First-principles data

## ScOs4Al8 in I4/mmm, tetragonal
r²SCAN results
cell volume per atom: 14.6 Å³/atom

## Cs2CaH2F2 in I4/mmm
r²SCAN+rVV10 results
EST (hole): 1.25 eV
hole polaron level above the VBM: 4.30 eV
hole polaron hopping barrier: 0.54 eV

## MgBrCl in P-3m1
r²SCAN+rVV10 results
remark: without LO-TO splitting
highest optical phonon frequency at Γ: 369 cm-1

## α-PbO2 in Pbcn, (110) surface
optB86b-vdW results
surface formation energy: 0.89 J/m²

## (001) BaIr2B2 surface in I4/mmm, tetragonal
r²SCAN+rVV10 results
surface formation energy: 1.09 J/m²

## Hf2Hg in I4/mmm, tetragonal
r²SCAN+rVV10 results
magnetic moment per atom: 0.00 Bohr magnetons per atom

## TlAlSi2P4 in P-42m, tetragonal
r²SCAN+rVV10 results
density: 3.14 g/cm3
energy relative to the most stable decomposition products: 368 meV/atom
cohesive energy: 3.68 eV atom⁻¹

## Si: silicon with 1 C and 2 Si added, structure fcaac3
r²SCAN results
energy relative to the starting structure: -4.83 eV